Simulation summary

We ran r2SCAN shifted to the HSE06 gap on MnScAlS4 in Imma and found that its refractive index at long wavelengths is 2.48, its electronic permittivity is 6.13, its refractive index at 589 nm is 2.67, its birefringence at long wavelengths is 0.049, its birefringence at 589 nm is 0.067 and its onset of direct absorption at 1 per μm is 2.38 eV.
When C8H6N2O2 in P-1 is calculated with r2SCAN+rVV10 shifted to the HSE06 gap, the refractive index at long wavelengths is 1.94, the electronic permittivity is 3.78, the refractive index at 589 nm is 2.14, the birefringence at long wavelengths is 0.789, the birefringence at 589 nm is 1.163 and the onset of direct absorption at 1 per μm is 2.85 eV.
We ran r2SCAN+rVV10 shifted to the HSE06 gap on C4H6Ag2F6O7S2 in P-1 and found that its refractive index at long wavelengths is 1.59, its electronic permittivity is 2.52, its refractive index at 589 nm is 1.60, its birefringence at long wavelengths is 0.036, its birefringence at 589 nm is 0.037 and its Abbe number is 64.
We ran r2SCAN shifted to the HSE06 gap on Ag2TiGeO5 in Cmc21 and found that its refractive index at long wavelengths is 2.18, its electronic permittivity is 4.74, its refractive index at 589 nm is 2.27, its birefringence at long wavelengths is 0.041, its birefringence at 589 nm is 0.044 and its onset of direct absorption at 1 per μm is 2.90 eV.
When Tl2Hf(BO3)2 in R-3m is calculated with r2SCAN+rVV10 shifted to the HSE06 gap, the refractive index at long wavelengths is 2.05, the electronic permittivity is 4.22, the refractive index at 589 nm is 2.11, the birefringence at long wavelengths is 0.110, the birefringence at 589 nm is 0.122 and the Abbe number is 25.
We ran r2SCAN+rVV10 shifted to the HSE06 gap on Ba5P2O2 in Ima2 and found that its refractive index at long wavelengths is 2.49, its electronic permittivity is 6.20, its refractive index at 589 nm is 3.01, its birefringence at long wavelengths is 0.063, its birefringence at 589 nm is 0.118 and its onset of direct absorption at 1 per μm is 1.96 eV.
We ran r2SCAN shifted to the HSE06 gap on MnIn2IO8 in Cmmm and found that its refractive index at long wavelengths is 2.02, its electronic permittivity is 4.09, its refractive index at 589 nm is 2.08, its birefringence at long wavelengths is 0.171, its birefringence at 589 nm is 0.189 and its onset of direct absorption at 1 per μm is 3.53 eV.
We ran r2SCAN shifted to the HSE06 gap on pyrochlore terbium titanate (remark: 4f levels left out) and found that its refractive index at long wavelengths is 2.19, its electronic permittivity is 4.80, its refractive index at 589 nm is 2.26, its Abbe number is 24, its onset of direct absorption at 1 per μm is 4.51 eV and its computed onset above band gap is 0.02 eV.
We ran r2SCAN+rVV10 shifted to the HSE06 gap on CsBiMgBr6 in P312 and found that its refractive index at long wavelengths is 1.88, its electronic permittivity is 3.55, its refractive index at 589 nm is 1.95, its birefringence at long wavelengths is 0.040, its birefringence at 589 nm is 0.050 and its Abbe number is 17.
When Tb3CuSnSe7 in P63 is calculated with r2SCAN shifted to the HSE06 gap, the refractive index at long wavelengths is 2.82, the electronic permittivity is 7.97, the refractive index at 589 nm is 3.20, the birefringence at long wavelengths is 0.009, the birefringence at 589 nm is 0.087 and the onset of direct absorption at 1 per μm is 2.20 eV.
We ran r2SCAN+rVV10 shifted to the HSE06 gap on CsPb2PdBr8 in P-1 and found that its refractive index at long wavelengths is 2.42, its electronic permittivity is 5.88, its refractive index at 589 nm is 2.61, its birefringence at long wavelengths is 0.235, its birefringence at 589 nm is 0.364 and its onset of direct absorption at 1 per μm is 1.49 eV.
We ran r2SCAN+rVV10 shifted to the HSE06 gap on BaYAgTe3 in Cmcm and found that its refractive index at long wavelengths is 2.81, its electronic permittivity is 7.89, its refractive index at 589 nm is 3.18, its birefringence at long wavelengths is 0.061, its birefringence at 589 nm is 0.018 and its onset of direct absorption at 1 per μm is 1.78 eV.
We ran r2SCAN shifted to the HSE06 gap on InGaTeO6 in P-31c and found that its refractive index at long wavelengths is 1.93, its electronic permittivity is 3.71, its refractive index at 589 nm is 1.96, its birefringence at long wavelengths is 0.049, its birefringence at 589 nm is 0.047 and its Abbe number is 35.
When CsRbSiSeS2 in C2/m is calculated with r2SCAN+rVV10 shifted to the HSE06 gap, the refractive index at long wavelengths is 1.94, the electronic permittivity is 3.77, the refractive index at 589 nm is 2.00, the birefringence at long wavelengths is 0.127, the birefringence at 589 nm is 0.153 and the Abbe number is 22.
We ran r2SCAN shifted to the HSE06 gap on CsRbCdPb in P21/m and found that its refractive index at long wavelengths is 3.38, its electronic permittivity is 11.4, its refractive index at 589 nm is 3.63, its birefringence at long wavelengths is 0.742, its birefringence at 589 nm is 1.417 and its onset of direct absorption at 1 per μm is 0.79 eV.
We ran r2SCAN shifted to the HSE06 gap on Sm3Si2O8Cl in Pnma and found that its refractive index at long wavelengths is 1.80, its electronic permittivity is 3.26, its refractive index at 589 nm is 1.83, its birefringence at long wavelengths is 0.010, its birefringence at 589 nm is 0.010 and its Abbe number is 56.
When Dy2Se3 (dysprosium(III) selenide) in Pnma is calculated with r2SCAN shifted to the HSE06 gap, the refractive index at long wavelengths is 2.87, the electronic permittivity is 8.24, the refractive index at 589 nm is 3.26, the birefringence at long wavelengths is 0.081, the birefringence at 589 nm is 0.145 and the onset of direct absorption at 1 per μm is 1.68 eV.
We ran r2SCAN+rVV10 shifted to the HSE06 gap on Ga2SnTe in I-42d and found that its refractive index at long wavelengths is 3.82, its electronic permittivity is 14.6, its refractive index at 589 nm is 4.39, its birefringence at long wavelengths is 0.071, its birefringence at 589 nm is 0.252 and its onset of direct absorption at 1 per μm is 0.81 eV.
When Cs3La3HfS8 in R-3m is calculated with r2SCAN+rVV10 shifted to the HSE06 gap, the refractive index at long wavelengths is 2.17, the electronic permittivity is 4.69, the refractive index at 589 nm is 2.28, the birefringence at long wavelengths is 0.121, the birefringence at 589 nm is 0.157 and the Abbe number is 12.
We ran r2SCAN shifted to the HSE06 gap on SrNb(PO4)2 in C2/m and found that its refractive index at long wavelengths is 1.74, its electronic permittivity is 3.02, its refractive index at 589 nm is 1.77, its birefringence at long wavelengths is 0.061, its birefringence at 589 nm is 0.076 and its onset of direct absorption at 1 per μm is 2.44 eV.
When TlBr2F in C2/m is calculated with r2SCAN+rVV10 shifted to the HSE06 gap, the refractive index at long wavelengths is 2.00, the electronic permittivity is 4.01, the refractive index at 589 nm is 2.13, the birefringence at long wavelengths is 0.205, the birefringence at 589 nm is 0.239 and the onset of direct absorption at 1 per μm is 2.77 eV.
When Ba2LaBiO6 in Fm-3m is calculated with r2SCAN shifted to the HSE06 gap, the refractive index at long wavelengths is 2.02, the electronic permittivity is 4.07, the refractive index at 589 nm is 2.07, the Abbe number is 27, the onset of direct absorption at 1 per μm is 4.52 eV and the computed onset above band gap is 0.71 eV.
When K3TlBe2F8 in P-3m1 is calculated with r2SCAN shifted to the HSE06 gap, the refractive index at long wavelengths is 1.47, the electronic permittivity is 2.15, the refractive index at 589 nm is 1.48, the birefringence at long wavelengths is 0.005, the birefringence at 589 nm is 0.002 and the Abbe number is 48.
We ran r2SCAN shifted to the HSE06 gap on Ce2Te7O17Br2 in P2/c and found that its refractive index at long wavelengths is 2.14, its electronic permittivity is 4.59, its refractive index at 589 nm is 2.28, its birefringence at long wavelengths is 0.052, its birefringence at 589 nm is 0.069 and its onset of direct absorption at 1 per μm is 2.52 eV.
We ran r2SCAN+rVV10 shifted to the HSE06 gap on Sr2ZnZrSe5 in Cmc21 and found that its refractive index at long wavelengths is 2.70, its electronic permittivity is 7.29, its refractive index at 589 nm is 3.10, its birefringence at long wavelengths is 0.151, its birefringence at 589 nm is 0.465 and its onset of direct absorption at 1 per μm is 1.61 eV.
When Na2TlNpCl6 in R3 is calculated with r2SCAN+rVV10 shifted to the HSE06 gap, the refractive index at long wavelengths is 1.71, the electronic permittivity is 2.94, the refractive index at 589 nm is 1.74, the birefringence at long wavelengths is 0.002, the birefringence at 589 nm is 0.005 and the Abbe number is 38.
When Fr5BrF4 in C2/m is calculated with r2SCAN+rVV10 shifted to the HSE06 gap, the refractive index at long wavelengths is 1.64, the electronic permittivity is 2.70, the refractive index at 589 nm is 1.66, the birefringence at long wavelengths is 0.014, the birefringence at 589 nm is 0.015 and the Abbe number is 52.
We ran r2SCAN+rVV10 shifted to the HSE06 gap on C12H24N2O6S2V in P1 and found that its refractive index at long wavelengths is 1.66, its electronic permittivity is 2.76, its refractive index at 589 nm is 1.68, its birefringence at long wavelengths is 0.107, its birefringence at 589 nm is 0.114 and its Abbe number is 52.
We ran r2SCAN+rVV10 shifted to the HSE06 gap on LiCa2CeTe4 in P2/m and found that its refractive index at long wavelengths is 2.51, its electronic permittivity is 6.28, its refractive index at 589 nm is 2.73, its birefringence at long wavelengths is 0.073, its birefringence at 589 nm is 0.095 and its onset of direct absorption at 1 per μm is 2.53 eV.
We ran r2SCAN shifted to the HSE06 gap on Ba2MnSe2F2 in P-4m2 and found that its refractive index at long wavelengths is 2.09, its electronic permittivity is 4.38, its refractive index at 589 nm is 2.19, its birefringence at long wavelengths is 0.087, its birefringence at 589 nm is 0.121 and its Abbe number is 14.
When Ba6Si2HBr3 in C2/m is calculated with r2SCAN+rVV10 shifted to the HSE06 gap, the refractive index at long wavelengths is 3.06, the electronic permittivity is 9.38, the refractive index at 589 nm is 2.36, the birefringence at long wavelengths is 0.288, the birefringence at 589 nm is 0.679 and the onset of direct absorption at 1 per μm is 0.63 eV.
We ran r2SCAN shifted to the HSE06 gap on Na3Pu3TeS8 in R-3m and found that its refractive index at long wavelengths is 2.48, its electronic permittivity is 6.15, its refractive index at 589 nm is 2.79, its birefringence at long wavelengths is 0.375, its birefringence at 589 nm is 0.648 and its onset of direct absorption at 1 per μm is 2.23 eV.